Simulation summary

Ir2Ni [I4/mmm] by DFT (PBEsol) => DOS within ~0.2 eV of E_F 1.276 states/eV per atom, mean Fermi velocity ⟨v_F⟩ 4.027 10⁵ m/s
Ti2Pd9Ge [P4/mmm], neutral Ge-on-Ti antisite, 48-atom cell, from the pure elements by DFT (PBEsol) => defect formation enthalpy ΔH_f 0.98 eV
TlCdInBr6(11-20) slab [P312, no. 149], 10.5 Å film by DFT (PBEsol) => γ_surf 0.14 J m⁻²
MgYSn2 [I-42m, no. 121], neutral Sn vacancy (V_{Sn}) (10-fold site), 32-atom cell, from the pure elements by DFT (LDA) (remark: doubtful: it includes the strain energy of another functional's geometry) => defect formation enthalpy ΔH_f 2.52 eV
Nb3V5(100) slab [Cmmm, no. 65], 7.8 Å film by hybrid DFT (HSE06) => E_vac − E_F 3.66 eV
Cu5AlP [P4/mmm, no. 123], neutral interstitial H (H_{i}), 28-atom cell, from the pure elements by OFR2 (remark: doubtful: it includes the strain energy of another functional's geometry) => defect formation enthalpy ΔH_f 0.41 eV
WFePt2(100) slab [I4/mmm, no. 139], 3.8 Å film by vdW-DF-C09 => calculated band gap E_g 0.00 eV
WRh2Cu [I4/mmm], (100) surface, 9.6 Å film by DFT (PBEsol) => E_vac − E_F 4.95 eV
Pb2CdS2Se(010) slab [P1, no. 1], 8.4 Å film by r2SCAN+rVV10 => calculated band gap E_g 1.39 eV
beta-copper(I) iodide [P-3m1, no. 164], 2D slab, 3 layers by DFT (LDA) => electron affinity χ 3.42 eV; vs lab value: CuI (F-43m): electron affinity 3 eV
Y3Zn2Ga(110) slab [P4/mmm, no. 123], 9.9 Å film by hybrid DFT (HSE06) => calculated band gap E_g 0.00 eV
InAl4PAs4 [Imm2, no. 44], neutral P-on-In antisite defect (P_{In}), 50-atom cell, from the pure elements by DFT (LDA) (remark: doubtful: it includes the strain energy of another functional's geometry) => defect formation enthalpy ΔH_f 2.03 eV
InSbTe2(10-10) slab [R-3m, no. 166], 6.4 Å film by HISS => calculated band gap E_g 0.47 eV
Hf2ZrIrAu2Al3 [Amm2, no. 38] by MACE-MPA-0 (machine-learned potential) => formation enthalpy -0.74 eV atom⁻¹
MgZn5S5Se [R3m], neutral Zn-on-Se antisite, 48-atom cell by r2SCAN+D4 => calculated maximum gap around the Fermi energy 1.583 eV, calculated HOMO-LUMO energy gap ΔE_HL 0.178 eV
Hf2Cr3Mn [R-3m], Ta substituting for Hf, 1 in 8 by LAK (remark: doubtful: it includes the strain energy of another functional's geometry) => substitution energy -0.06 eV
Hf2Zr2CN [Cmmm] by DFT (r2SCAN) => V/N 16.2 Å³/atom
IrSn [P-3m1, no. 164], substitutional Y on the Ir site (Y_{Ir}), 1 in 18 by HSE12 => DOS within ~0.4 eV of E_F 0.293 states/eV per atom
In3Se4 [R-3m, no. 166], substitutional Hf on the In site (Hf_{In}) (6-fold site), 1 in 12 by HSE06+D3(BJ) => DOS within ~0.4 eV of E_F 0.265 states/eV per atom
Zr6SnBi2(10-10) slab [P-62m, no. 189], 6.7 Å film by DFT (r2SCAN) => γ_surf 1.36 J m⁻²
MgScPtCu [F-43m, no. 216], neutral Pt vacancy (V_{Pt}), 32-atom cell, from the pure elements by DFT (r2SCAN) => defect formation enthalpy ΔH_f 2.89 eV
YScSi [I4/mmm, no. 139] by r2SCAN+D3(BJ) => DOS within ~0.2 eV of E_F 1.099 states/eV per atom
Ru9Zn7Sb8 [Fm-3m], Mg substituting for Zn (8-fold site), 1 in 7 by optB88-vdW => DOS within ~0.4 eV of E_F 0.735 states/eV per atom
Cs2TlAs [P2_1/m, no. 11] by WC (remark: doubtful: the gap is so narrow that the bands may be crossed or inverted) => calculated E_g^dir 0.117 eV